Computed values

| formula | symmetry | system | method | remark | enthalpy of formation [eV atom⁻¹] | lab value |
|---|---|---|---|---|---|---|
| tetragonal ScHfN2 | No. 123 | - | HSE06 hybrid DFT | doubtful: it includes the strain energy of another functional's geometry | -2.1 | - |
| ζ-Nb4C3 | - | - | PET-OMAD-S (machine-learned potential) | - | -0.6 | - |
| TiCu2 | P6/mmm | - | HSE06 hybrid DFT | doubtful: it includes the strain energy of another functional's geometry | 0.0 | - |
| AlB2-type magnesium diboride | No. 191 | - | HSE06 hybrid DFT | doubtful: it includes the strain energy of another functional's geometry | -0.1 | formation enthalpy -13.3 kcal/mol (298 K) |
| tetragonal NbPt3 | No. 139 | - | r2SCAN+D3(BJ) | - | -0.7 | - |
| MoAsP | Pmc21 | 1 + 1 superlattice | r2SCAN meta-GGA | - | -0.4 | - |
| monoclinic MnFeCo2Ge2 | No. 14 | 2 + 2 superlattice | r2SCAN meta-GGA | - | -0.1 | - |
| orthorhombic La4Pd4CuAg | No. 47 | 1 + 1 superlattice | DFT (PBEsol) | - | -0.6 | - |
| tetragonal BaMgCoGa2 | No. 123 | - | SOGGA | - | -0.3 | - |
| trigonal HfRh2P2 | No. 164 | - | DFT (PBEsol) | - | -1.0 | - |
| monoclinic AgInSeS | No. 6 | 1 + 1 superlattice | HSE06 hybrid DFT | doubtful: it includes the strain energy of another functional's geometry | -0.4 | - |
| monoclinic CoIr2PdGe4 | No. 6 | - | r2SCAN meta-GGA | - | -0.3 | - |